DFT results

compound  space group  method  remark  lowest optical phonon frequency at Γ (imaginary shown as negative) [cm⁻¹]
Ba2FeZnN  P4/mmm  HSE06 hybrid DFT  not the ground state; doubtful  41.82